compound & case & theory & remark & segregation energy from the film's middle (negative if favorable) [eV per Sn] \\
\hline
free-standing (-111) slab of monoclinic (P21/c) ZrO$_2$ with 6 cation layers & unpassivated, 1 Sn on Zr sites per 44 Å² surface cell, dopants in the subsurface cation layer & PBEsol on r²SCAN+rVV10 geometries & the same calculation in r2SCAN+rVV10 missed its lab check & -0.051 \\